optB86b-vdW run on Br1 Cr1 O1, sheet, -3% in-plane biaxial strain finished: EA = 4.52 eV
DFT-LDA run on monoclinic Ce1 Co4 Si4 Y1 (space group C2/m, No. 12), +2% (001) biaxial strain finished: a-axis length = 10.57 Å, lattice parameter b = 3.914 Å, length of lattice vector c = 7.563 Å, D_calc = 6.605 g/cm³, mean NN distance = 2.383 Å, minimum first-shell coordination distance d_min of Si = 2.224 Å
DFT (PBEsol) run on orthorhombic Hf1 O4 Si1 (space group Cmmm, No. 65), -2.4% (100) biaxial strain finished: computed direct band gap = 1.519 eV
DFT (PBEsol) run on Si3As4 (space group P31c), -2.4% biaxial strain in the (0001) plane (remark: without LO-TO splitting) finished: highest-frequency Γ mode without LO–TO splitting = 425 1/cm
PET-OMat-S (machine-learned potential) run on tetragonal Co6 Nb1 Ti1 (space group P4/mmm, No. 123) (remark: without LO-TO splitting) finished: highest-frequency Γ mode without LO–TO splitting = 270 1/cm
DFT (PBEsol) run on Mo3Ti4N7 (space group C2/m) finished: computed electronic band gap = 0.00 eV
DFT (PBEsol) run on HfSnS4 (space group Cmmm) finished: electronic density of states near the Fermi level (within about 0.2 eV) = 0.075 states/eV per atom
SevenNet-0 (machine-learned potential) run on Hf3Ge3N8 (space group R3) finished: stiffness matrix element C44 = 46.13 GPa, isotropic Poisson ratio (VRH) = 0.382, longitudinal wave velocity of the polycrystalline aggregate = 5.295 km/s, polycrystalline shear wave velocity = 2.310 km/s, elastic Debye temperature θ_D = 324.8 K
DFT (PBEsol) run on orthorhombic Bi1 O6 Pb2 Ta1 (space group Amm2, No. 38), -2.25% (001) biaxial strain finished: a-axis length = 7.885 Å, lattice parameter b = 6.184 Å, length of lattice vector c = 6.801 Å, D_calc = 9.016 g/cm³, mean NN distance = 2.059 Å, minimum first-shell coordination distance d_min of Ta = 1.846 Å
SevenNet-l3i5 (machine-learned potential) run on monoclinic Co1 Ge1 Ni1 Si1 (space group P21, No. 4) finished: cell volume per atom = 12.0 Å^3/atom
DFT (r2SCAN) run on hexagonal Al2 N3 Sc1 (space group P63mc, No. 186), [1-100], [11-20] shear strain component = +3.38% finished: softest optical mode frequency at q = 0 (negative if unstable) = 71.87 1/cm, average ε_∞ = 5.067, directionally averaged long-wavelength refractive index = 2.251
DFT-LDA run on NiCo2SiGe (space group P-6m2), -1.5% biaxial strain in the (0001) plane finished: electronic density of states near the Fermi level (within about 0.2 eV) = 0.825 states/eV per atom
DFT (PBEsol) run on InAl2N3 (space group P3m1), -3% biaxial strain in the (0001) plane finished: a-axis length = 3.132 Å, length of lattice vector c = 8.130 Å, D_calc = 5.068 g/cm³, mean NN distance = 1.907 Å, minimum first-shell coordination distance d_min of In = 2.063 Å, maximum distance from In to its first-shell neighbors = 2.156 Å
DFT (PBE) run on rhombohedral Cd1 Cs4 Hg1 Te2 (space group R-3m, No. 166), +2% (0001) biaxial strain (remark: doubtful) finished: hole effective mass (harmonic mean over directions) = 0.890 mₑ
SevenNet-0 (machine-learned potential) run on tetragonal Hf1 S8 Zr3 (space group I-42m, No. 121) (remark: without LO-TO splitting) finished: highest-frequency Γ mode without LO–TO splitting = 331 1/cm
DFT (PBEsol) run on orthorhombic As2 Cu3 I2 Ta1 (space group Cmm2, No. 35), P = 6 GPa finished: cell volume per atom = 21.0 Å^3/atom
DFT (PBE) run on ReSSe, sheet finished: electronic density of states near the Fermi level (within about 0.2 eV) = 0.300 states/eV per atom
PBE+D3(BJ) run on trigonal Hf1 Sn1 Te6 Zr1 (space group P3m1, No. 156) finished: D_calc = 7.200 g/cm³, mean NN distance = 2.904 Å, a-axis length = 3.958 Å, length of lattice vector c = 19.61 Å, average distance from the Te site to its 3 nearest neighbors = 2.904 Å
PET-OMat-S (machine-learned potential) run on Ba2CrNiO6 (space group P4/mmm) (remark: doubtful: it relaxed to a cell whose proportions differ from the given one's by over 8%) finished: bulk modulus B_0 = 103 GPa
DFT (PBEsol) run on monoclinic Nb1 O6 Ru1 Sr2 (space group C2/m, No. 12), uniaxial strain ∥ [010]: -1% finished: net magnetization = 0.10 Bohr magnetons per atom
DFT (PBE) run on monoclinic Au2 S3 Sn1 (space group Cc, No. 9) finished: a-axis length = 7.768 Å, lattice parameter b = 15.69 Å, length of lattice vector c = 6.510 Å, D_calc = 5.099 g/cm³, mean NN distance = 2.351 Å, β (conventional cell) = 91.30 °
DFT (PBE) run on orthorhombic Co4 Ge4 Sc3 (space group Immm, No. 71) finished: cell volume per atom = 15.0 Å^3/atom
DFT (r2SCAN) run on CoPt2Cu (space group P-6m2) finished: net magnetization = 0.63 Bohr magnetons per atom
PET-MAD-S 1.6 (machine-learned potential) run on cubic Rb4 S4 Sn1 (space group P-43m, No. 215) finished: bulk modulus B_0 = 17 GPa
DFT (r2SCAN) run on CuBeCl4 (space group P-4m2) finished: computed electronic band gap = 0.00 eV
DFT (PBE) run on orthorhombic Ag2 Cd1 Tl1 (space group Pmm2, No. 25), uniaxial strain ∥ [100]: -2% finished: cell volume per atom = 21.2 Å^3/atom
rev-vdW-DF2 run on Nb finished: stiffness matrix element C44 = 13.83 GPa, isotropic Poisson ratio (VRH) = 0.431, longitudinal wave velocity of the polycrystalline aggregate = 4.968 km/s, polycrystalline shear wave velocity = 1.734 km/s, elastic Debye temperature θ_D = 223.9 K; vs experiment: C44 = 29.4 GPa (single crystal, ultrasonic), Poisson's ratio = 0.397 (293 K, isotropic aggregate), longitudinal speed of sound = 5068 m/s, or 5.068 km/s (293 K), transverse speed of sound = 2100 m/s, or 2.1 km/s (bcc), Debye temperature = 275 K (bcc, 298 K)
optB88-vdW run on hexagonal Mo3 Te8 W1 (space group P-6m2, No. 187) finished: formation energy from the elements = -0.12 eV atom⁻¹
DFT-LDA run on cubic Al3 In1 N4 (space group Pm-3m, No. 221), uniaxial strain ∥ [110]: -3% finished: computed electronic band gap = 1.81 eV
WC run on Pb2AsTaO6 (space group Pmm2) (remark: doubtful: it includes the strain energy of another functional's geometry) finished: formation energy from the elements = -1.69 eV atom⁻¹
SevenNet-0 (machine-learned potential) run on MgCdGa (space group I-4m2) finished: softest optical mode frequency at q = 0 (negative if unstable) = 52.97 1/cm
DFT (PBEsol) run on monoclinic O8 Rh1 Sb1 Sr4 (space group C2/m, No. 12), +2.25% axial strain along [010] at fixed cross-section (remark: doubtful) finished: electronic density of states near the Fermi level (within about 0.4 eV) = 0.141 states/eV per atom